Simulation summary

Crystal; System; Theory; Remark; Result
otherwise H-covered Si(110); reaction SiH2Cl2(g) → SiHCl2* + H* (dissociative adsorption) at two top atoms that surface each other across a trough (bare Si and bare Si), 1.25 nm² cell; r²SCAN+rVV10; "this method missed its lab check on barriers; a barrierless path may exist"; "energy barrier measured from the adsorbed state 0.06 eV; apparent activation energy (TS relative to the separated reactants) -0.22 eV; ΔE‡_rev 2.11 eV; max(Ej − Ei) over all states i and later states j of the reaction path 0.06 eV"
methylated amorphous SiO2 with 2.8 Si-CH3/nm² and 1.4 OH/nm² (model of SiOCH); reaction O-H* + HBpin → O-B(pin)* + H2 (HBpin = pinacolborane), surface cell area 1.45 nm²; HSE06-D3(BJ)//r²SCAN+rVV10; "r2SCAN+rVV10 missed its lab check on barriers; one patch of a glass that a learned potential made; the slab may have a lower form"; "reaction barrier from the adsorbed state 1.74 eV; apparent barrier (transition state vs. separated reactants) 0.93 eV"